Calculated properties

r²SCAN+rVV10 gives the reaction O(surface) + F2(g) → 2 F(surface) + 1/2 O2(g) on reorganized form of the bare monoclinic HfO2 (001) facet after removal of 0.9 O/nm² and addition of 2 F in place of each (1.05 nm² cell) (remark: not checked against measurements; a rebuilt layer, which a real surface needn't reach) a mean ΔE_rxn from zero up to this coverage of -6.26 eV.

detailed balance with unit sticking on RPBE//rev-vdW-DF2 predicts that NiI2 on Al/Ni-terminated NiAl(110) (remark: the same calculation in rev-vdW-DF2 missed its lab check on binding energies) has a log10 of the desorption rate constant in s⁻¹ at 200 °C of -6.0, a log10 of the desorption rate constant in s⁻¹ at 300 °C of -1.9 and a log10 of the desorption rate constant in s⁻¹ at 400 °C of 0.9.